gallium tin arsenide (GaSn₂As) (space group I4̄2d) / r²SCAN+rVV10 / heat of formation: -0.1 eV/atom
LiNb2S4 (space group P-3m1) / r2SCAN / atomic volume: 18 A^3/atom
molybdenum zinc nitride (Mo₃Zn₂N) (space group P4₁32), (110) surface / r2SCAN / E_vac − E_F: 4.4 eV
Nb-W compound NbW₄ (space group C2/m), (010) surface / r2SCAN / E_vac − E_F: 4.7 eV
ZnBeSi₂As₄ (space group I4̄), Nb dopant on a Si site (NbSi) / the study of a defect in HSE06 (with r²SCAN's lattice and size correction) / E_C − E_D (HSE06): 1.40 eV / HSE06 acceptor ionisation energy of the defect, measured from the top of the valence band: 1.02 eV / min(E_T − E_V, E_C − E_T) for the deepest defect level in HSE06: 0.74 eV
yttrium hafnium nitride (Y₂Hf₂N₃) (space group C2/m), (201̄) surface / r2SCAN / E_vac − E_F: 3.0 eV
Gd2S3-type Y2O3 (space group Pnma), interstitial O / the study of a defect (r²SCAN, against HSE06's band edges) / defect formation energy E_f (E_F at midgap, most favorable chemical potentials): 1.64 eV / ΔE_f of the interstitial (E_F at mid-gap, μ of the pure element): 0.54 eV
Zr₆Y₃₀N₃₆Cl (space group P1), treated as non-magnetic / r2SCAN / heat of formation: -1.9 eV/atom
Nb₅Si₃ (pentaniobium trisilicide) (space group I4/mcm), isolated Sn impurity / r2SCAN / ΔH_sol(Sn): -0.65 eV / dissolution energy of tin at saturation: 0.02 eV / Sn impurity relaxation volume Ω_rel: 8.7 Å3
Y2Si3O3N4 (space group P-421m) / HSE06 / atomic volume: 12 A^3/atom
ZnNdSbO (space group P4/nmm) / r2SCAN / ρ: 6.94 g/cc / energy relative to competing phases: -45 meV/atom
In2Ru2O7 (space group Fd-3m), (331) surface / r2SCAN (remark: may be polar) / surface formation energy: 1.5 J m⁻²
Cu2ZnSiTe4 (space group I-42m) / HSE06+D3 / heat of formation: -0.2 eV/atom
Rh-Pd compound Rh₆Pd₅ (space group P1̄) / r2SCAN / ρ: 12.16 g/cc / energy relative to competing phases: 90 meV/atom / crystal binding energy relative to isolated atoms: 4.74 eV/atom / N(E_F): 1.59 per eV per atom
Magnéli phase V₅O₉ (space group P1̄) / r²SCAN+U / ρ: 4.67 g/cc / energy relative to competing phases: 3 meV/atom / N(E_F): 0.12 per eV per atom
magnesium indium gallium telluride (MgInGaTe₄) (space group I4̄) / r²SCAN+rVV10 / ρ: 5.12 g/cc / energy relative to competing phases: -1 meV/atom / crystal binding energy relative to isolated atoms: 3.09 eV/atom